Crystal & Space group & System & Theory & out-of-plane strain ε$_{⊥}$ for the (0001) orientation [%] \\
\hline
InGaSe2 & P63mc & -0.5% biaxial strain in the (0001) plane & PBE+D3(BJ) & 0.284 \\
rhombohedral C$_{2}$Si$_{3}$ & R3m, No. 160 & (0001) in-plane biaxial strain of -4.5% & rev-vdW-DF2 & 2.370 \\
wurtzite AlSb & P63mc & -1.5% biaxial strain in the (0001) plane & GGA-PBEsol & 0.770 \\
trigonal Ag$_{6}$Au$_{5}$In$_{3}$ & P3m1, No. 156 & (0001) in-plane biaxial strain of -2.25% & GGA-PBEsol & 2.392 \\
TaMoS4 & P-6m2 & -1% biaxial strain in the (0001) plane & PBE+D3(BJ) & 0.263 \\
hexagonal SiP$_{2}$O$_{7}$ (silicon pyrophosphate) & P6$_{3}$/m, No. 176 & (0001) in-plane biaxial strain of +1% & GGA-PBEsol & -0.276 \\
Zr3Al3C5 & P63/mmc & -1% biaxial strain in the (0001) plane & r²SCAN & 0.494 \\
Al4As3Sb & R3m & +2% biaxial strain in the (0001) plane & GGA-PBE & -0.948 \\
rhombohedral N$_{5}$Nb$_{2}$TaZr$_{2}$ & R3m, No. 160 & (0001) in-plane biaxial strain of -1.5% & GGA-PBEsol & 1.693 \\
Ti3AlC2 & P63/mmc & +1.5% biaxial strain in the (0001) plane & GGA-PBEsol & -0.708 \\
hexagonal GeSb4Te7 & P-3m1 & -1% biaxial strain in the (0001) plane & rev-vdW-DF2 & 1.079 \\
ScGaN2 & R-3m & +1% biaxial strain in the (0001) plane & GGA-PBEsol & -0.480 \\
In3GaTe4 & P3m1 & -1% biaxial strain in the (0001) plane & r2SCAN+D3(BJ) & 0.688 \\
trigonal HgSeTe$_{2}$Zn$_{2}$ & P3m1, No. 156 & (0001) in-plane biaxial strain of -3.6% & GGA-PBEsol & 2.692 \\
SnGe2Si7 & R3m & +2.25% biaxial strain in the (0001) plane & GGA-PBE & -0.823 \\
trigonal MoS$_{2}$Se$_{6}$W$_{3}$ & P3m1, No. 156 & (0001) in-plane biaxial strain of -0.8% & PBE+D3(BJ) & 0.302 \\
trigonal Al$_{4}$SSe$_{2}$Te & P3, No. 143 & (0001) in-plane biaxial strain of +1% & PBE+D3(BJ) & -0.519 \\
Cd8SSe4Te3 & P3m1 & -0.5% biaxial strain in the (0001) plane & GGA-PBE & 0.418 \\
hexagonal N$_{2}$WZr & P$\bar{6}$, No. 174 & (0001) in-plane biaxial strain of -3% & r²SCAN & 1.773 \\
1T-hafnium diselenide & - & (0001) in-plane biaxial strain of +3% & PBE+D3(BJ) & -1.251 \\
rhombohedral Sb & R-3m & +2.4% biaxial strain in the (0001) plane & GGA-PBE & -2.462 \\
trigonal AlInN$_{2}$ & P3m1, No. 156 & (0001) in-plane biaxial strain of -0.75% & DFT-LDA & 0.439 \\
hexagonal FeS$_{4}$Ta & P$\bar{6}$m2, No. 187 & (0001) in-plane biaxial strain of +4.5% & rev-vdW-DF2 & -2.385 \\
2H-elemental silver & - & (0001) in-plane biaxial strain of +1.5% & GGA-PBE & -1.196 \\